DFT results

Task: estimate the PBEsol result for a (001) slab of Zr2Ti2C3 (space group C2/m, no. 12) (5.3 Å film).
Answer: vacuum work function 3.45 eV

Task: estimate the HSE06 result for the (10-10) surface of CaMgCu (space group P-62m) (6.5 Å film).
Answer: vacuum work function 2.81 eV

Task: estimate the PBEsol result for the (110) surface of ScHfIrPd (space group F-43m) (9.2 Å film).
Answer: vacuum work function 3.92 eV

Q: What does PBEsol give for a (110) slab of Ni3Cu (space group P4/mmm, no. 123) (3.5 Å film)?
A: The vacuum work function is 5.04 eV.

Task: estimate the HSE06 result for the (311) surface of Cu3Ge (space group Pm-3m) (6.6 Å film).
Answer: vacuum work function 4.46 eV
As measured, Cu3Ge (ε1 (orthorhombic), Pmmn) has a work function of 4.47 eV (film, epitaxial on c-plane sapphire, twinned, average over surface, KPFM).

Q: What does WC give for a (110) slab of Mg3AuZn2 (space group P4/mmm, no. 123) (9.3 Å film) (remark: doubtful: the cells may differ in a second way, such as a distortion that only some of them made, so their differences needn't come from the stated change)?
A: The vacuum work function is 4.01 eV.

Task: estimate the r²SCAN result for a (100) slab of LaPdAuSn2 (space group P4/nmm, no. 129) (9.2 Å film).
Answer: vacuum work function 4.13 eV

Task: estimate the r²SCAN+SOC result for a (101) slab of Ti4GeSi (space group P4/mcc, no. 124) (5.8 Å film).
Answer: vacuum work function 3.62 eV

Task: estimate the r²SCAN result for the (11-20) surface of Ag5Cu3 (space group R3m) (7.0 Å film).
Answer: vacuum work function 4.17 eV

Q: What does r²SCAN give for a (11-20) film of TiV2C2 (about 7 Å thick (on the ordered crystal's own axes))?
A: The vacuum work function is 3.57 eV.

Task: estimate the r²SCAN result for a (100) slab of ScHf2Zn9 (space group C2/m, no. 12) (4.2 Å film).
Answer: vacuum work function 4.17 eV

Q: What does HSE06 give for a (111) film of Mn8N (about 8 Å thick, with Fe for the outermost Mn) (remark: doubtful)?
A: The vacuum work function is 4.86 eV.